compound; method; Eckart tunnelling factor κ at 100 °C for the highest TS; Eckart tunnelling factor κ at 200 °C for the highest TS; Eckart tunnelling factor κ at 300 °C for the highest TS; Eckart tunnelling factor κ at 400 °C for the highest TS
the gas-phase protolysis Ta(OH)I4 + H2O → Ta(OH)2I3 + HI; ωB97M-V//ωB97X-D3(BJ); 1.3; 1.2; 1.1; 1.1
the gas-phase abstraction Ru(MeCp)2 + H → Ru(cyclo[C(CH2)CHCHCHCH])(MeCp) + H2; ωB97M-V//ωB97X-D3(BJ); 4.3; 2.4; 1.8; 1.5
abstraction reaction Ga(C₂H₅)₃ + Br → Ga(CH₃CH)(C₂H₅)₂ + HBr in the gas phase; ωB97M-V//ωB97X-D3(BJ); 1; 1; 1; 1
gas-phase reaction of RuCl₂(CO)₂ with CH₄ giving the oxidative-addition product RuH(CH₃)Cl₂(CO)₂; ωB97M-V//ωB97X-D3(BJ); 1.1; 1; 1; 1
the gas-phase protolysis NbH3Cp2 + HI → NbH2Cp2I + H2; ωB97M-V//ωB97X-D3(BJ); 1.1; 1.1; 1.1; 1
gas-phase formation of Ta(CH₃)(OH)₂Cl₂ and CH₄ from Ta(CH₃)₂(OH)Cl₂ and H₂O by protonolysis; ωB97M-V//ωB97X-D3(BJ); 3.2; 2; 1.6; 1.4
metathesis reaction CuCl + GeH₄ → CuH + GeH₃Cl in the gas phase; ωB97M-V//ωB97X-D3(BJ); 1; 1; 1; 1
gas-phase formation of Mo(CH₃O)₂F₄ and HF from Mo(CH₃O)F₅ and CH₃OH by protonolysis; ωB97M-V//ωB97X-D3(BJ); 1.1; 1; 1; 1
gas-phase reaction of CoH(PF₃)₃ with CH₄ giving the oxidative-addition product CoH₂(CH₃)(PF₃)₃; ωB97M-V//ωB97X-D3(BJ); 1.4; 1.2; 1.2; 1.1
WO₂Cl₂ + H₂S → WO(OH)(SH)Cl₂ (addition, gas phase); ωB97M-V//ωB97X-D3(BJ); 6.8; 3; 2; 1.7
gas-phase reaction of IrH(PF₃)₃ with H₂O giving the oxidative-addition product IrH₂(OH)(PF₃)₃; ωB97M-V//ωB97X-D3(BJ); 4.4; 2.3; 1.7; 1.5
gas-phase silylation reaction TaBr₅ + Si₂Cl₆ → Ta(SiCl₃)Br₄ + SiBrCl₃; ωB97M-V//ωB97X-D3(BJ); 1; 1; 1; 1